First-principles data

According to MACE-MPA-0 (machine-learned potential), LuGaPb (space group Imma) has a formation energy from the elements of -0.17 eV per atom. At the LDA level, SnGe$_{2}$Se$_{3}$ (space group I4/mmm) shows a formation energy from the elements of -0.25 eV per atom. At the SevenNet-l3i5 (machine-learned potential) level, TaReSe4 (space group P-6m2) (remark: doubtful: it includes the strain energy of another functional's geometry) shows a formation energy from the elements of -0.42 eV per atom. At the SevenNet-l3i5 (machine-learned potential) level, Ba$_{3}$Zr$_{2}$SnO$_{9}$ (space group Cmmm) shows a formation energy from the elements of -2.90 eV per atom. At the r2SCAN level, Ge3N4 (space group P31c) shows a formation energy from the elements of -0.16 eV per atom. Measurements on Ge3N4 (phase not stated) find a formation enthalpy of -65.3 kJ/mol, or -0.0967 eV/atom (298 K). According to SevenNet-0+D3(BJ) (machine-learned potential), cubic antiperovskite Ca$_{3}$SnO has a formation energy from the elements of -1.78 eV per atom. At the PET-OMat-S (machine-learned potential) level, CrFeCoCd (space group F$\bar{4}$3m) shows a formation energy from the elements of 0.51 eV per atom. According to PBE, Cu$_{2}$SnO$_{4}$ (space group Fd$\bar{3}$m) has a formation energy from the elements of -0.80 eV per atom. According to revPBE, SnZnO$_{2}$ (space group P3m1) has a formation energy from the elements of -1.06 eV per atom. According to PBEsol, SnGe$_{5}$N$_{8}$ (space group R$\bar{3}$m) (remark: doubtful: it includes the strain energy of another functional's geometry) has a formation energy from the elements of 0.02 eV per atom. According to AM05, Ti$_{6}$AlSiC$_{4}$ (space group P$\bar{6}$m2) (remark: doubtful: it includes the strain energy of another functional's geometry) has a formation energy from the elements of -0.85 eV per atom. According to PBEsol, Sr$_{2}$TiIrO$_{6}$ (space group I4/m) has a formation energy from the elements of -2.52 eV per atom. According to PBEsol, HfWO$_{5}$ (space group Pmn2$_{1}$) has a formation energy from the elements of -2.65 eV per atom. At the PBE+U level, Cr$_{3}$ZnInO$_{8}$ (space group P6$_{3}$mc) shows a formation energy from the elements of -2.04 eV per atom. At the optB86b-vdW level, LuNbO$_{4}$ (space group P$\bar{4}$m2) (remark: doubtful: it includes the strain energy of another functional's geometry) shows a formation energy from the elements of -3.12 eV per atom. According to SevenNet-l3i5 (machine-learned potential), TlInAs$_{2}$ (space group P4/mmm) has a formation energy from the elements of 0.08 eV per atom. According to r2SCAN, CaPb$_{5}$SnGeO$_{2}$ (space group Amm2) has a formation energy from the elements of -0.56 eV per atom. At the PET-OMat-S (machine-learned potential) level, Hf2CoRu3Si4 (space group C222) shows a formation energy from the elements of -0.71 eV per atom. According to PBE, YPt2CdP (space group P4/nmm) has a formation energy from the elements of -0.63 eV per atom. According to PBEsol, FePtNi$_{2}$ (space group Pmma) has a formation energy from the elements of -0.13 eV per atom. At the PBE level, spinel Y$_{2}$CdSe$_{4}$ (space group Fd$\bar{3}$m) shows a formation energy from the elements of -1.53 eV per atom. At the r2SCAN+rVV10 level, AuAg$_{2}$CuIn (space group R3m) (remark: doubtful: it includes the strain energy of another functional's geometry) shows a formation energy from the elements of 0.07 eV per atom. At the SevenNet-l3i5 (machine-learned potential) level, AuF$_{2}$ (space group Pbca) (remark: doubtful: it includes the strain energy of another functional's geometry) shows a formation energy from the elements of -0.89 eV per atom. At the PBE level, Cs2HfCl6 (space group Fm-3m) shows a formation energy from the elements of -2.07 eV per atom. According to LDA, Nb2SSe3 (space group P3m1) (remark: doubtful: it includes the strain energy of another functional's geometry) has a formation energy from the elements of -0.97 eV per atom. According to PET-OMAD-S (machine-learned potential), SnSi$_{3}$Ge$_{4}$ (space group P3m1) has a formation energy from the elements of 0.07 eV per atom. According to PBE, TaSb$_{2}$VO$_{10}$ (space group Amm2) (remark: doubtful: it includes the strain energy of another functional's geometry) has a formation energy from the elements of -1.62 eV per atom. According to LAK, Hf5C2N3 (space group I4/mmm) (remark: doubtful: it includes the strain energy of another functional's geometry) has a formation energy from the elements of -1.55 eV per atom. At the PBE level, Pb$_{2}$NbTiO$_{6}$ (space group Pmm2) shows a formation energy from the elements of -2.14 eV per atom. According to PW91, Pb$_{3}$Si$_{3}$C$_{2}$ (space group P3m1) (remark: doubtful: it includes the strain energy of another functional's geometry) has a formation energy from the elements of 1.50 eV per atom. According to PBEsol, WMoB$_{4}$ (space group R$\bar{3}$m) has a formation energy from the elements of -0.44 eV per atom. According to optB88-vdW, Cs$_{3}$Cl$_{2}$Br (space group P$\bar{3}$m1) has a formation energy from the elements of -2.23 eV per atom.